DFT results

According to HSE06, BaCo(CO3)2 (P-1, No. 2) has a magnitude of the largest Co magnetic moment within atomic spheres of 2.65 Bohr magnetons.

According to r²SCAN, the Sc-Rh-Zn compound ScRhZn4 (F-43m, No. 216) has an energy separation ΔE to the next valence band of 1.60 eV.

At the r²SCAN level, the Ti-Cr-Ga compound Ti4CrGa3 (I4/mmm, No. 139) shows an electron occupation of the 4p subshell per gallium atom of 2.5 and a DOS-weighted average of E − EF over occupied Ga 4p states of -3.31 eV.

According to r²SCAN+U, Sr2DyCu2GaO7 (Ima2, No. 46) has a maximum atomic-sphere spin moment excluding 4f moments of 0.59 Bohr magnetons, a splitting between spin-up and spin-down bands averaged over the top 1 eV of filled states of 0.005 eV, an average spin splitting in the lowest 1 eV of unoccupied states of 0.002 eV and a stabilization energy of the best altermagnetic state over the best competing magnetic state of 0.0 meV per magnetic atom.